{"compound": "hydroxylated bixbyite In₂O₃(111) (3.4 bridging OH per nm²) with adsorbed F₂", "system": "associative (non-dissociative) adsorption at 0.56 nm⁻²", "method": "r²SCAN+rVV10", "remark": "partly dissociated, with a bond stretched by over 18%; at best metastable, as a reacted form is lower in r2SCAN+rVV10", "net Bader charge of the adsorbate [e]": -0.55, "change in vacuum level on adsorption [eV]": 0.61}
{"compound": "COH on the Al/Ru-terminated (110) surface of RuAl", "method": "rev-vdW-DF2", "net Bader charge of the adsorbate [e]": -0.52, "adsorption-induced work function change at a coverage of one adsorbate per 1.01 nm² [eV]": -0.24, "largest harmonic frequency of the adsorbed species [cm⁻¹]": 3493}